CaBa₃Te₄ in P2/c, Se_Te center (next to 4 Ba and 2 Ca), 6.25% Se doping by HSE06 -> calculated widest gap near the Fermi level 2.308 eV, calculated gap between filled and empty levels 2.308 eV
Al₂CO in P4̄m2 by HSE06 -> calculated widest gap near the Fermi level 1.947 eV, calculated gap between filled and empty levels 1.947 eV